Computed values

gaseous RuBr2 by PBE0-D3(BJ) (remark: spin-orbit coupling is treated only roughly) → coordination bond length Ru-Br, central atom to ligand 2.371 Å, q_IAO of the central Ru 0.87 e, q_Bader(Ru), central atom 0.93 e